Compound & Case & Functional & Remark & Thermodynamic transition level ε(+1/0) relative to the valence band maximum of amorphous Si$_{3}$N$_{4}$ [eV] & E$_{C}$ − E$_{t}$ (+1/0, a-Si$_{3}$N$_{4}$) [eV] & Thermodynamic transition level ε(+1/0) relative to the valence band maximum of amorphous SiO$_{2}$ [eV] & E$_{C}$ − E$_{t}$ (+1/0, a-SiO$_{2}$) [eV] & Thermodynamic transition level ε(0/-1) relative to the valence band maximum of amorphous Si$_{3}$N$_{4}$ [eV] & E$_{C}$ − E$_{t}$ (0/-1, a-Si$_{3}$N$_{4}$) [eV] \\
\hline
N vacancy near the interface, SiO$_{2}$ on Si$_{3}$N$_{4}$ & interface 1, depth 1.1 Å into a-SiO$_{2}$, 3 silicon neighbors & HSE06 hybrid DFT & one site in one model; the defect moves or rebonds away from this site; its rebonding leaves an atom further out short of a bond; not converged with the cell's size; this method missed its lab check & 1.99 & 2.45 & 4.41 & 3.07 & 2.97 & 1.48 \\